Calculated properties

Q: What does PBEsol give for anatase-type TiO$_{2}$ ((100) film at -3% biaxial strain, space group Imma, the ideal anatase cell's axes) (remark: the same calculation in r2SCAN+rVV10 missed its lab check; its symmetry isn't settled; r2SCAN+rVV10 missed a lab check of how strain shifts anatase's soft mode)?
A: The soft-mode frequency along a is 145 cm-1, the soft-mode frequency along b is 286 cm-1, the soft-mode frequency along c is 365 cm-1, the soft-mode share of the ionic permittivity along a is 0.93, the soft-mode share of the ionic permittivity along b is 0.58 and the soft-mode share of the ionic permittivity along c is 0.98.

Q: What does ωB97X-D3(BJ) give for gaseous SnCl2(py)⁺ (doublet, cation of: dichloro(pyridine)tin)?
A: The Sn-Cl distance (center to ligand) is 2.286 Å, the Sn-N distance is 2.178 Å, the Cl-Sn-Cl angle is 114 degrees and the Cl-Sn-N angle is 100 degrees.

Task: estimate the HSE06 on r2SCAN+rVV10 geometries result for polar orthorhombic (Pca2_1) HfO$_{2}$, La on 3.12% of cation sites, Al on 3.12% of cation sites, compensating O vacancies on 1.56% of O sites (unstressed, one Hf$_{30}$LaAlO$_{63}$ SQS, uniform polarization inversion, SA-type oxygen displacement across the cation planes, Pbcm structure on the path).
Answer: calculated band gap (at the transition state) 5.10 eV

Q: What does HSE06 on r2SCAN geometries give for an O atom (bonded to 3 In; 3.11 Å from the defect) (the higher in coupling of 2 such) at an O vacancy holding one H (charge -1; as H on metal; the missing O was bonded to 1 In, 1 Ga and 1 Zn; nearest metals In at 1.5 Å, Ga at 1.6 Å, Ga at 2.6 Å, Ga at 3.5 Å and Ga at 3.6 Å) in amorphous InGaZnO4 (remark: such values missed their lab check; a learned potential made the glass; the structure isn't a minimum in HSE06; metals trap two of the electrons, and in HSE06 such forms are almost never as stable as charge +1)?
A: The quadrupole coupling C_Q of ¹⁷O is 5.36 MHz.

Q: What does rev-vdW-DF2 give for CH$_{3}$CH(CH$_{3}$)CH$_{2}$C(CH$_{3}$)CH$_{3}$(a) → CH$_{3}$CH(CH$_{3}$)CHC(CH$_{3}$)CH$_{3}$(a) + H(a) on the Ru(10$\bar{1}$1) facet (remark: not checked against measurements)?
A: The reaction energy (each species adsorbed separately) is -0.65 eV.

Q: What does ωB97X-D3(BJ) give for gaseous BCl(NEtMe)⁻ (singlet, anion of: chloro(ethylmethylamido)boron)?
A: The zero-point energy is 3.108 eV.

Q: What does r2SCAN+rVV10 give for wurtzite Al$_{0.67}$Sc$_{0.33}$N with Be on 6.25% of the cation sites and compensating vacancies on 2.08% of the N sites (fully relaxed, single Al$_{29}$Sc$_{16}$Be$_{3}$N$_{47}$ SQS)?
A: The effective coordination number of Al is 3.9, the mean bond length of Al is 1.901 Å, the effective coordination number of Sc is 3.9, the mean bond length of Sc is 2.073 Å, the effective coordination number of Be is 3.0 and the mean bond length of Be is 1.728 Å.

Task: estimate the ωB97X-D3(BJ) result for gaseous NiF(dmap) (name: (1-dimethylamino-2-propoxo)fluoronickel).
Answer: zero-point energy 4.797 eV

Task: estimate the RPBE result for gallium nitride (space group P6$_{3}$mc) (wurtzite, uniaxial compression along [10$\bar{1}$0], all other stress components relaxed).
Answer: true compressive stress (at 12% compressive strain) 29.2 GPa, true compressive stress (at 14% compressive strain) 32.3 GPa, true compressive stress (at 16% compressive strain) 34.2 GPa, true compressive stress (at 17.1% compressive strain) 34.3 GPa, true compressive stress (at 18% compressive strain) 33.8 GPa and true compressive stress (at 19% compressive strain) 33.3 GPa

Q: What does PBEsol give for interstitial O at the (112)[1-10] symmetric tilt grain boundary in C11b MoSi2 (one solute atom per 0.82 nm²) (remark: not checked against measurements)?
A: The segregation energy from an interstitial site in bulk MoSi2 (negative if bound) (most stable site) is -1.56 eV.

Q: What does transition-state theory on rev-vdW-DF2//r2SCAN+rVV10 give for the reaction MoOCl4 → MoCl4* + O* at a full inhibitor layer of 3-hexyne (bound by hexyne → C6H9* + ½ H2; 3.3 per nm²) on pristine Mo(110) (1.54 nm² supercell, gas pressure 10 Pa) (remark: not checked against measurements; from a constrained structure, not a true saddle; with estimated vibrations)?
A: The log10 of the reverse rate constant in s⁻¹ (400 °C) is 10.4.

Task: estimate the HSE06 on r2SCAN geometries result for an In atom (bonded to 6 O; 2.67 Å from the defect) at interstitial H (charge +1; as a hydroxyl; nearest metals In at 2.6 Å, In at 2.7 Å, In at 2.9 Å, In at 3.0 Å and In at 3.2 Å) in amorphous indium-zinc oxide (5:1 In:Zn) (remark: such values missed their lab check, which had only other elements; a learned potential made the glass; the sign means little, as η is near 1).
Answer: quadrupole coupling C_Q of ¹¹⁵In -232 MHz

Task: estimate the HSE06-D3(BJ)//r2SCAN+rVV10 result for the etch step (*O)3SiCl + HF(g) + H2O(g) → (*O)3SiF + HCl(g) + H2O(g) (HF replacing Cl, with H2O as the proton's relay) on α-cristobalite SiO$_{2}$(101) surface with a coverage of 4.9 Cl/nm² (1.63 nm² surface cell) (remark: not checked against measurements).
Answer: co-adsorption energy of both molecules before reaction (negative if bound) -0.70 eV, reaction energy (from the separated reactants to the separated products) -0.42 eV, reaction energy (from the separated reactants to the adsorbed products, before desorption) -1.01 eV and desorption energy of both gaseous products 0.59 eV

Task: estimate the r2SCAN+rVV10//rev-vdW-DF2 result for Al(CH3)ClI adsorbed on Al-terminated θ-CuAl2(001) (remark: the same calculation in rev-vdW-DF2 missed its lab check on binding energies).
Answer: harmonic free energy of adsorption at 10 Pa (200 °C) -0.43 eV, harmonic free energy of adsorption at 10 Pa (300 °C) -0.16 eV and harmonic free energy of adsorption at 10 Pa (400 °C) 0.11 eV

Q: What does CCSD(T)//ωB97X-D3(BJ) give for the gas-phase dissociative ionization e⁻ + GeEtCl → GeCl + C2H5⁺ + 2 e⁻ (remark: not checked against measurements)?
A: The thermochemical threshold energy at 0 K is 10.66 eV.

Task: estimate the HSE06 result for the Cr$_{\mathrm{Si}}$ defect in beta-silicon nitride (remark: this method missed its lab check on levels).
Answer: zero phonon line (electron capture at charge 0) 3.22 eV, relaxation energy (electron capture at charge 0) 0.88 eV, mean phonon energy (electron capture at charge 0) 110 meV, lower bound on the Huang Rhys factor (electron capture at charge 0) 8.0, classical barrier to nonradiative capture (electron capture at charge 0) 1.56 eV and emission peak if radiative (electron capture at charge 0) 2.34 eV

Task: estimate the harmonic transition-state theory on rev-vdW-DF2 result for the reaction Al(N(CH3)2)(C2H5)2* → Al(N(CH3)2)(C2H5)* + C2H5* on Al-terminated Al3Ta(110) (remark: this method missed its lab check on barriers; no saddle was found on the path).
Answer: log10 of the forward rate constant in s⁻¹ (200 °C) 12.1, log10 of the forward rate constant in s⁻¹ (300 °C) 12.4, log10 of the forward rate constant in s⁻¹ (400 °C) 12.7, log10 of the backward rate constant in s⁻¹ (300 °C, per site at unit coverages) 11.5 and log10 of the reaction probability per collision from the gas (300 °C) 0.0

Task: estimate the PBEsol on rescaled r2SCAN geometries result for decohesion at a (111) layer of interstitial boron atoms in copper (space group Fm$\bar{3}$m) (1 B per 4 primitive in-plane unit cells (planar density 4.52 × 10¹⁴ cm⁻²), electrically neutral cell, fracture plane between layers initially 2.06 Å apart) (remark: not checked against measurements).
Answer: change in the relaxed work of separation per B atom (its segregation energy from the crystal to the new surface, negative if it embrittles) -0.24 eV, relative change in the relaxed work of separation (from the pure crystal's) -5.4 % and relaxed work of separation (both faces together) 3.11 J/m²

Task: estimate the rev-vdW-DF2//r2SCAN+rVV10 result for the reaction Si2H6(g) → SiH3* + SiH3* (dissociative adsorption; the two halves go to facing atoms of two dimer rows) at whichever two nearby dimer atoms give the lowest path (bare Ge and bare Ge) on adsorbate-free Ge(001)-(2×1) strained biaxially by +1.5% in the surface plane (2.64 nm² surface cell) (remark: r2SCAN+rVV10 missed its lab check on barriers; a lower path may exist).
Answer: activation barrier (from the adsorbed state) 0.98 eV, transition-state energy (relative to the separated reactants) 0.54 eV and overall barrier (largest rise from any state to a later one) 0.98 eV

Q: What does HSE06//r2SCAN+rVV10 give for the reaction H2O(g) → O(surface) + H2(g) on 2×1 dimer-reconstructed (100) face of Si$_{0.5}$Ge$_{0.5}$, with one H bonded to each dimer atom, once it has adsorbed 0.8 × 10¹⁴ O cm⁻² (1.23 nm² surface cell) (remark: r2SCAN+rVV10 missed its lab check on metals; a rebuilt layer, which a real surface needn't reach; one random arrangement of the alloy)?
A: The mean reaction energy (from zero up to this coverage) is -0.80 eV.

Q: What does r2SCAN give for diffusion of interstitial nickel in beta-gallium oxide (path: the lowest for long-range travel along one line, charge +1) (remark: a rival form or path lies close; the supercell may bias an open shell's anisotropy; not checked against measurements)?
A: The lowest principal value of the saddle's elastic dipole less the ground state's orientation average (positive if it expands the crystal) is -4.6 eV, the middle principal value of the saddle's elastic dipole less the ground state's orientation average (positive if it expands the crystal) is -0.7 eV and the highest principal value of the saddle's elastic dipole less the ground state's orientation average (positive if it expands the crystal) is 3.6 eV.

Task: estimate the r2SCAN+rVV10 result for polar orthorhombic (Pca2_1) Hf$_{0.5}$Zr$_{0.5}$O$_{2}$, Y on 6.25% of cation sites, Sc on 6.25% of cation sites, compensating O vacancies on 3.12% of O sites (cell and ions relaxed to zero stress, single Hf$_{14}$Zr$_{14}$Y$_{2}$Sc$_{2}$O$_{62}$ SQS cell, single-domain state, 1 along the long axis, 3 along P measured from the fluorite phase) (remark: not checked against measurements; the polar phase is strongly distorted).
Answer: elastic constant C11 286 GPa, elastic constant C22 422 GPa, elastic constant C33 420 GPa, elastic constant C23 139 GPa, elastic constant C13 95 GPa and elastic constant C12 127 GPa

Task: estimate the r2SCAN + SOC + Boltzmann transport with a constant relaxation time result for LaPdCd (space group P$\bar{6}$2m) (r2SCAN lattice parameters and atomic positions) (remark: the same calculation in r2SCAN missed its lab check on Hall coefficients for a constant mean free path).
Answer: ordinary weak-field Hall coefficient at 295 K (negative if electron-like) (field along a) -3.72 ×10⁻¹⁰ m³/C, ordinary weak-field Hall coefficient at 295 K (negative if electron-like) (field along c) -1.08 ×10⁻¹⁰ m³/C and ordinary weak-field Hall coefficient at 295 K (negative if electron-like) (averaged over directions) -2.84 ×10⁻¹⁰ m³/C

Q: What does LAK on r2SCAN geometries give for an O atom (bonded to 1 In and 2 Ga; 3.12 Å from the defect) at an O vacancy (charge 0; the missing O was bonded to 2 In and 1 Ga; nearest metals Ga at 1.5 Å, In at 1.7 Å, In at 2.7 Å, Ga at 3.1 Å and Ga at 3.2 Å) in amorphous In-Ga oxide (In:Ga = 1:1) (remark: such values missed their lab check; a learned potential made the glass)?
A: The quadrupole coupling C_Q of ¹⁷O is 4.35 MHz.

Q: What does binary-encounter-Bethe (BEB) theory on Hartree-Fock orbitals with an ωB97M-V threshold give for gaseous HfH(NMe2)3 (name: tris(dimethylamido)hydridohafnium) (remark: not checked against measurements; Hartree-Fock's electronic state may differ from DFT's)?
A: The total electron-impact ionization cross section at 10 eV is 0.525 Å², the total electron-impact ionization cross section at 12 eV is 1.68 Å², the total electron-impact ionization cross section at 15 eV is 4.10 Å², the total electron-impact ionization cross section at 20 eV is 9.84 Å², the total electron-impact ionization cross section at 30 eV is 18.6 Å² and the total electron-impact ionization cross section at 50 eV is 25.9 Å².

Task: estimate the RPBE//rev-vdW-DF2 result for CH3NH2 adsorbed on Ru/Si-terminated CsCl-type RuSi(110) (remark: the same calculation in rev-vdW-DF2 missed its lab check).
Answer: adsorption energy (negative if bound) -0.50 eV and formation energy (against CH4(g), NH3(g) and H2(g)) 0.66 eV

Task: estimate the HSE06 ΔSCF on r2SCAN geometries result for an O atom (neighbours In at 2.09 Å (which has 5 O), In at 2.13 Å (4 O), Zn at 2.17 Å (4 O), In at 2.39 Å (5 O); 1.39 Å from the defect) at an O vacancy (charge +2; the missing O was bonded to 4 In; nearest metals In at 2.1 Å, In at 2.4 Å, In at 2.6 Å, In at 2.6 Å and Zn at 3.4 Å) in amorphous mixed oxide of indium, gallium and zinc in the atomic proportions 10:1:1 (remark: not checked against measurements; a learned potential made the glass; without the cell's charged background, about 0.2 eV higher per unit of positive charge).
Answer: core-level O 1s binding-energy shift (relative to its element's mean in the defect-free film) 1.19 eV

Task: estimate the scalar-relativistic r2SCAN result for the silicon–copper neutral-atom pair in isolation (for the lowest-energy unrestricted determinant found).
Answer: net number of unpaired spins (1.8 Å apart) 1 and net number of unpaired spins (2 Å apart) 1

Q: What does r2SCAN+rVV10 give for a shorted BaTiO$_{3}$-based FeCAP (P4mm phase, (001) orientation) with Ag(001) electrodes (16 cation planes thick, ending in TiO2 below and BaO above, fcc Ag strained to fit the film, abrupt single-domain model, polarized toward the top interface, reached by spontaneous reversal from the opposite polarity, planes counted from the interface that the polarization points away from) (remark: not checked against measurements)?
A: The density of states at the Fermi level in cation plane 13 is 0.063 per eV per cation, the density of states at the Fermi level in cation plane 14 is 0.00087 per eV per cation, the density of states at the Fermi level in cation plane 15 is 0.053 per eV per cation and the density of states at the Fermi level in cation plane 16 is 0.019 per eV per cation.

Task: estimate the PBEsol result for an adsorbed tin cluster of 4 atoms on clean TiN(100) (most favorable adsorption geometry found, cluster unreacted with the surface) (remark: the same calculation in r2SCAN+rVV10 missed its lab check; the program warned about an electronic state).
Answer: binding energy per atom against free atoms (positive if bound) 3.34 eV

Q: What does r2SCAN+rVV10 give for the reaction RuCpEt(CO)2 → C9H9O2Ru* + H* (by C-H scission; RuCpEt(CO)2 = dicarbonyl(cyclopentadienyl)(ethyl)ruthenium) on bare C54-TiSi$_{2}$(001) slab (1.57 nm² supercell) (remark: this method missed its lab check on barriers; includes a rearrangement of the surface; the adsorbed molecule has a nearly broken bond; the slab has a lower form)?
A: The activation barrier (from the adsorbed state) is 0.85 eV.

Task: estimate the CCSD(T)//ωB97X-D3(BJ) result for the reaction of Al(CH$_{3}$)$_{2}$Cl with SiHCl$_{3}$ to form Al(SiCl$_{3}$)(CH$_{3}$)$_{2}$ and HCl in the gas phase (remark: not checked against measurements).
Answer: reaction enthalpy at 298 K 160.1 kJ/mol